First-principles data

1. hexagonal Na3Ca3P2Sb (P-62m, hexagonal): AM05 enthalpy of formation -0.7 eV/atom
2. SrPdCuGe2 (I-4m2): revTPSS enthalpy of formation -0.5 eV/atom
3. SrRhO6I (P312): hybrid DFT (HSE06) enthalpy of formation -1.2 eV/atom
4. tetragonal BeCd4S5 (I-4m2, tetragonal): DFT (r2SCAN) enthalpy of formation -0.8 eV/atom
5. trigonal CaInSnH (P3m1, trigonal): DFT (LDA) enthalpy of formation -0.4 eV/atom
6. hexagonal ordered ScTe0.5Se0.5 (P63/mmc, hexagonal): PET-OMat-S (machine-learned potential) enthalpy of formation -1.4 eV/atom
7. tetragonal BaAgGa6 (P4/mmm, tetragonal): hybrid DFT (HSE06) enthalpy of formation -0.3 eV/atom
8. tetragonal BaAl2Te4 (I422, tetragonal): PET-OMAD-S (machine-learned potential) enthalpy of formation -0.8 eV/atom
9. rhombohedral Li2MgZnN2 (R3m, rhombohedral): optB88-vdW enthalpy of formation -0.8 eV/atom
10. orthorhombic V3NbC2N2 (Pmm2, orthorhombic): DFT (PBEsol) enthalpy of formation -0.7 eV/atom
11. cubic ordered Cd0.75Hg0.25S (P-43m, cubic): DFT (PBEsol) enthalpy of formation -0.5 eV/atom
12. rhombohedral Ag5Mg (R32, rhombohedral): hybrid DFT (HSE06) enthalpy of formation -0.1 eV/atom